First-principles data

crystal; symmetry; case; theory; result
ZrO (zirconium(II) oxide); C2/m, no. 12; -; r2SCAN; "density ρ 6.52 g cm⁻³; ΔE vs. competing phases 208 meV per atom; cohesive energy Ec 6.96 eV/atom; D(EF) 0.18 per eV per atom"
Sb₂Te₅; R3̄m, no. 166; -; optB86b-vdW; atomic volume 31.8 A^3/atom
LaInBiAs; P2₁/m, no. 11; (1 0 0) surface plane; r2SCAN+rVV10; specific surface energy 0.74 J m⁻²
SrMg2N2; Pnma; -; HSE06; total magnetic moment per atom 0.00 Bohr magnetons per atom